Calculated properties

Compound & System & Method & Remark & Result \\
\hline
an isolated pair of neutral Li and Sr atoms & lowest electronic state found, relative to the separate atoms & scalar-relativistic CCSD(T) & not checked against measurements & interaction energy at a separation of 0.35 Å 734.9 eV; interaction energy at a separation of 0.4 Å 538.8 eV; interaction energy at a separation of 0.45 Å 398.7 eV; interaction energy at a separation of 0.5 Å 299.2 eV; interaction energy at a separation of 0.6 Å 177.7 eV; interaction energy at a separation of 0.7 Å 113.3 eV \\
isolated neutral S–Au atom pair & lowest-lying state found, measured from the free-atom dissociation limit & scalar-relativistic ωB97M-V & not checked against measurements & interaction energy at a separation of 0.7 Å 590.6 eV; interaction energy at a separation of 0.8 Å 357.6 eV; interaction energy at a separation of 0.9 Å 217.5 eV; interaction energy at a separation of 1 Å 133.6 eV; interaction energy at a separation of 1.1 Å 82.79 eV; interaction energy at a separation of 1.2 Å 51.51 eV \\
isolated neutral S–Pb atom pair & lowest-lying state found, measured from the free-atom dissociation limit & scalar-relativistic LDA & not checked against measurements & interaction energy at a separation of 0.3 Å 7699.4 eV; interaction energy at a separation of 0.35 Å 5200.5 eV; interaction energy at a separation of 0.4 Å 3622.7 eV; interaction energy at a separation of 0.45 Å 2580.8 eV; interaction energy at a separation of 0.5 Å 1882.8 eV; interaction energy at a separation of 0.6 Å 1069.7 eV \\
isolated neutral Cl–Br atom pair & lowest-lying state found, measured from the free-atom dissociation limit & scalar-relativistic MP2 & not checked against measurements & interaction energy at a separation of 0.4 Å 2167.8 eV; interaction energy at a separation of 0.45 Å 1601.7 eV; interaction energy at a separation of 0.5 Å 1173.3 eV; interaction energy at a separation of 0.6 Å 651.0 eV; interaction energy at a separation of 0.7 Å 395.2 eV; interaction energy at a separation of 0.8 Å 256.1 eV \\
an isolated pair of neutral Mg and Al atoms & lowest electronic state found, relative to the separate atoms & scalar-relativistic MP2 & not checked against measurements & interaction energy at a separation of 0.1 Å 11599.1 eV; interaction energy at a separation of 0.125 Å 8147.2 eV; interaction energy at a separation of 0.15 Å 6021.4 eV; interaction energy at a separation of 0.2 Å 3581.7 eV; interaction energy at a separation of 0.25 Å 2264.5 eV; interaction energy at a separation of 0.3 Å 1500.4 eV \\
isolated neutral H–Sr atom pair & lowest-lying state found, measured from the free-atom dissociation limit & scalar-relativistic r²SCAN & not checked against measurements & interaction energy at a separation of 0.25 Å 501.9 eV; interaction energy at a separation of 0.3 Å 344.0 eV; interaction energy at a separation of 0.35 Å 248.8 eV; interaction energy at a separation of 0.4 Å 185.9 eV; interaction energy at a separation of 0.45 Å 141.4 eV; interaction energy at a separation of 0.5 Å 108.6 eV \\
isolated neutral Ga–I atom pair & lowest-lying state found, measured from the free-atom dissociation limit & scalar-relativistic PBE0 & not checked against measurements & interaction energy at a separation of 0.7 Å 784.6 eV; interaction energy at a separation of 0.8 Å 477.2 eV; interaction energy at a separation of 0.9 Å 290.9 eV; interaction energy at a separation of 1 Å 180.3 eV; interaction energy at a separation of 1.1 Å 114.7 eV; interaction energy at a separation of 1.2 Å 74.58 eV \\
isolated neutral He–La atom pair & lowest-lying state found, measured from the free-atom dissociation limit & scalar-relativistic ωB97M-V & not checked against measurements & interaction energy at a separation of 0.35 Å 669.7 eV; interaction energy at a separation of 0.4 Å 485.5 eV; interaction energy at a separation of 0.45 Å 363.5 eV; interaction energy at a separation of 0.5 Å 277.9 eV; interaction energy at a separation of 0.6 Å 167.6 eV; interaction energy at a separation of 0.7 Å 103.3 eV \\
isolated neutral Mn–Hg atom pair & lowest-lying state found, measured from the free-atom dissociation limit & scalar-relativistic MP2 & not checked against measurements & interaction energy at a separation of 2 Å 3.805 eV; interaction energy at a separation of 2.2 Å 1.727 eV; interaction energy at a separation of 2.4 Å 0.746 eV; interaction energy at a separation of 2.6 Å 0.297 eV; interaction energy at a separation of 2.8 Å 0.208 eV \\
an isolated pair of neutral Ge and As atoms & lowest electronic state found, relative to the separate atoms & scalar-relativistic ωB97M-V & not checked against measurements & interaction energy at a separation of 2 Å -2.360 eV \\
isolated neutral Ca–Hg atom pair & lowest-lying state found, measured from the free-atom dissociation limit & scalar-relativistic MP2 & not checked against measurements & interaction energy at a separation of 1.1 Å 114.2 eV; interaction energy at a separation of 1.2 Å 76.94 eV; interaction energy at a separation of 1.3 Å 52.68 eV; interaction energy at a separation of 1.4 Å 36.67 eV; interaction energy at a separation of 1.5 Å 26.01 eV; interaction energy at a separation of 1.6 Å 18.84 eV \\
an isolated pair of neutral Mn and Zr atoms & lowest electronic state found, relative to the separate atoms & scalar-relativistic Hartree-Fock & not checked against measurements & interaction energy at a separation of 2 Å 3.264 eV \\
isolated neutral Mn–Pd atom pair & lowest-lying state found, measured from the free-atom dissociation limit & scalar-relativistic CCSD(T) & not checked against measurements & interaction energy at a separation of 0.7 Å 553.2 eV; interaction energy at a separation of 0.8 Å 317.4 eV; interaction energy at a separation of 0.9 Å 190.1 eV; interaction energy at a separation of 1 Å 116.9 eV; interaction energy at a separation of 1.1 Å 72.39 eV; interaction energy at a separation of 1.2 Å 45.12 eV \\
isolated neutral Be–Sr atom pair & lowest-lying state found, measured from the free-atom dissociation limit & scalar-relativistic PBE0 & not checked against measurements & interaction energy at a separation of 2.4 Å 0.810 eV; interaction energy at a separation of 2.6 Å 0.440 eV; interaction energy at a separation of 2.8 Å 0.145 eV; interaction energy at a separation of 3 Å -0.075 eV \\
isolated neutral Ge–Ru atom pair & lowest-lying state found, measured from the free-atom dissociation limit & scalar-relativistic MP2 & not checked against measurements; far from CCSD(T), as second order isn't enough & interaction energy at a separation of 1.5 Å 10.06 eV; interaction energy at a separation of 1.6 Å 4.040 eV \\
an isolated pair of neutral Br and Rb atoms & lowest electronic state found, relative to the separate atoms & scalar-relativistic r²SCAN & not checked against measurements & interaction energy at a separation of 0.3 Å 8285.7 eV; interaction energy at a separation of 0.35 Å 5607.3 eV; interaction energy at a separation of 0.4 Å 3887.8 eV; interaction energy at a separation of 0.45 Å 2785.8 eV; interaction energy at a separation of 0.5 Å 2071.0 eV; interaction energy at a separation of 0.6 Å 1138.1 eV \\
isolated neutral Ge–Sb atom pair & lowest-lying state found, measured from the free-atom dissociation limit & scalar-relativistic r²SCAN & not checked against measurements & interaction energy at a separation of 1.3 Å 46.04 eV; interaction energy at a separation of 1.4 Å 29.46 eV; interaction energy at a separation of 1.5 Å 18.43 eV; interaction energy at a separation of 1.6 Å 10.97 eV; interaction energy at a separation of 1.8 Å 2.535 eV; interaction energy at a separation of 2 Å -1.091 eV \\
isolated neutral Na–S atom pair & lowest-lying state found, measured from the free-atom dissociation limit & scalar-relativistic ωB97M-V & not checked against measurements & interaction energy at a separation of 0.9 Å 62.86 eV; interaction energy at a separation of 1 Å 41.43 eV; interaction energy at a separation of 1.1 Å 28.23 eV; interaction energy at a separation of 1.2 Å 19.66 eV; interaction energy at a separation of 1.3 Å 13.69 eV; interaction energy at a separation of 1.4 Å 9.245 eV \\
isolated neutral F–Ne atom pair & lowest-lying state found, measured from the free-atom dissociation limit & scalar-relativistic LDA & not checked against measurements & interaction energy at a separation of 2.2 Å -0.110 eV; interaction energy at a separation of 2.4 Å -0.081 eV \\
an isolated pair of neutral Ge and Pb atoms & lowest electronic state found, relative to the separate atoms & scalar-relativistic MP2 & not checked against measurements & interaction energy at a separation of 0.8 Å 580.6 eV; interaction energy at a separation of 0.9 Å 355.2 eV; interaction energy at a separation of 1 Å 218.3 eV \\
an isolated pair of neutral Cl and Ga atoms & lowest electronic state found, relative to the separate atoms & scalar-relativistic MP2 & not checked against measurements & interaction energy at a separation of 0.2 Å 9909.6 eV; interaction energy at a separation of 0.25 Å 6140.5 eV; interaction energy at a separation of 0.3 Å 3956.1 eV; interaction energy at a separation of 0.35 Å 2669.8 eV; interaction energy at a separation of 0.4 Å 1883.8 eV; interaction energy at a separation of 0.45 Å 1379.7 eV \\
an isolated pair of neutral Ne and Br atoms & lowest electronic state found, relative to the separate atoms & scalar-relativistic ωB97M-V & not checked against measurements & interaction energy at a separation of 2.8 Å 0.030 eV \\
isolated neutral Li–Mn atom pair & lowest-lying state found, measured from the free-atom dissociation limit & scalar-relativistic CCSD(T) & not checked against measurements & interaction energy at a separation of 0.3 Å 704.3 eV; interaction energy at a separation of 0.35 Å 478.1 eV; interaction energy at a separation of 0.4 Å 336.6 eV; interaction energy at a separation of 0.45 Å 245.0 eV; interaction energy at a separation of 0.5 Å 183.6 eV; interaction energy at a separation of 0.6 Å 109.2 eV \\
isolated neutral Cl–Kr atom pair & lowest-lying state found, measured from the free-atom dissociation limit & scalar-relativistic r²SCAN & not checked against measurements & interaction energy at a separation of 1.8 Å 6.166 eV; interaction energy at a separation of 2 Å 2.821 eV; interaction energy at a separation of 2.2 Å 1.170 eV; interaction energy at a separation of 2.4 Å 0.404 eV; interaction energy at a separation of 2.6 Å 0.078 eV; interaction energy at a separation of 2.8 Å -0.043 eV \\
an isolated pair of neutral P and Zr atoms & lowest electronic state found, relative to the separate atoms & scalar-relativistic Hartree-Fock & not checked against measurements & interaction energy at a separation of 1.8 Å 2.555 eV; interaction energy at a separation of 2 Å 0.047 eV \\
isolated neutral Cr–Hf atom pair & lowest-lying state found, measured from the free-atom dissociation limit & scalar-relativistic ωB97M-V & not checked against measurements; lacks spin-orbit coupling, which matters here & interaction energy at a separation of 1 Å 120.7 eV; interaction energy at a separation of 1.1 Å 71.84 eV; interaction energy at a separation of 1.2 Å 42.72 eV; interaction energy at a separation of 1.3 Å 25.13 eV; interaction energy at a separation of 1.4 Å 14.70 eV; interaction energy at a separation of 1.5 Å 8.291 eV \\
isolated neutral Si–S atom pair & lowest-lying state found, measured from the free-atom dissociation limit & scalar-relativistic Hartree-Fock & not checked against measurements & interaction energy at a separation of 0.125 Å 11300.9 eV; interaction energy at a separation of 0.15 Å 8279.4 eV; interaction energy at a separation of 0.2 Å 4809.1 eV; interaction energy at a separation of 0.25 Å 3024.3 eV; interaction energy at a separation of 0.3 Å 2038.8 eV; interaction energy at a separation of 0.35 Å 1464.4 eV \\
an isolated pair of neutral Cr and Cu atoms & lowest electronic state found, relative to the separate atoms & scalar-relativistic LDA & not checked against measurements & interaction energy at a separation of 1.2 Å 27.00 eV; interaction energy at a separation of 1.3 Å 16.12 eV; interaction energy at a separation of 1.4 Å 9.365 eV; interaction energy at a separation of 1.5 Å 5.083 eV; interaction energy at a separation of 1.6 Å 2.329 eV; interaction energy at a separation of 1.8 Å -0.614 eV \\
isolated neutral Ne–Ba atom pair & lowest-lying state found, measured from the free-atom dissociation limit & scalar-relativistic r²SCAN & not checked against measurements & interaction energy at a separation of 0.6 Å 622.0 eV; interaction energy at a separation of 0.7 Å 384.8 eV; interaction energy at a separation of 0.8 Å 236.0 eV; interaction energy at a separation of 0.9 Å 145.9 eV; interaction energy at a separation of 1 Å 92.55 eV; interaction energy at a separation of 1.1 Å 60.80 eV \\
isolated neutral Ti–Ir atom pair & lowest-lying state found, measured from the free-atom dissociation limit & scalar-relativistic CCSD(T) & not checked against measurements & interaction energy at a separation of 0.9 Å 224.3 eV \\
an isolated pair of neutral Ar and K atoms & lowest electronic state found, relative to the separate atoms & scalar-relativistic CCSD(T) & not checked against measurements & interaction energy at a separation of 0.45 Å 1072.8 eV; interaction energy at a separation of 0.5 Å 813.7 eV; interaction energy at a separation of 0.6 Å 502.5 eV; interaction energy at a separation of 0.7 Å 332.2 eV; interaction energy at a separation of 0.8 Å 219.5 eV; interaction energy at a separation of 0.9 Å 144.0 eV \\
isolated neutral Al–Cl atom pair & lowest-lying state found, measured from the free-atom dissociation limit & scalar-relativistic r²SCAN & not checked against measurements & interaction energy at a separation of 0.4 Å 1081.1 eV; interaction energy at a separation of 0.45 Å 798.3 eV; interaction energy at a separation of 0.5 Å 588.1 eV; interaction energy at a separation of 0.6 Å 336.7 eV; interaction energy at a separation of 0.7 Å 206.7 eV; interaction energy at a separation of 0.8 Å 134.5 eV \\